Computed values

r²SCAN on HSE06 geometries gives a substitutional Au dopant neighboring vanadium in an interstitial position in Si (charge +2, spin 1, about C2v symmetry, nucleus: Au with 4 Si at 2.42 to 2.48 Å and 1 V at 2.75 Å, part of the defect, 2.75 Å from the atom with the most spin) (remark: transition-metal guests' couplings missed their lab check) an isotropic HFCC of gold-197 of 6.98 MHz and an axial hyperfine constant b of the ¹⁹⁷Au nucleus (where A∥ = a + 2b) of -3.31 MHz.

DD-PBE0 on HSE06 geometries predicts that Au incorporated on the Ga sublattice in β-Ga$_{2}$O$_{3}$ in C2/m, no. 12 (charge +1, spin 1/2, on the Ga site with 6 O at a mean 2.00 Å, about C1 symmetry, nucleus: Au with 6 O at 1.99 to 2.25 Å, part of the defect and with the most spin) (remark: transition-metal guests' couplings missed their lab check; the orbital term is left out, and may be large) has an isotropic HFCC of gold-197 of -77.2 MHz and an axial hyperfine constant b of the ¹⁹⁷Au nucleus (where A∥ = a + 2b) of 18.1 MHz.

HSE gives a substitutional Au dopant in cubic diamond (C) (charge 0, spin 3/2, about Td symmetry, nucleus: Au with 4 C at 1.91 Å, part of the defect and with the most spin) (remark: transition-metal guests' couplings missed their lab check; the orbital term is left out, and may be large) an isotropic HFCC of gold-197 of -84.7 MHz and an axial hyperfine constant b of the ¹⁹⁷Au nucleus (where A∥ = a + 2b) of 0.00 MHz.

DD-PBE0 on HSE06 geometries predicts that Au incorporated on the Zr sublattice in m-ZrO$_{2}$ (charge -2, spin 1/2, about C1 symmetry, nucleus: Au with 4 O at 2.06 to 2.22 Å, part of the defect and with the most spin) (remark: transition-metal guests' couplings missed their lab check; the orbital term is left out, and may be large) has an isotropic HFCC of gold-197 of -187 MHz and an axial hyperfine constant b of the ¹⁹⁷Au nucleus (where A∥ = a + 2b) of -25.1 MHz.